Calculated properties

TaTiSi₂ [P2/m, #10] | DFT (PBEsol) | mean distance d_avg of the 12 nearest atoms from the Si site: 2.775 angstrom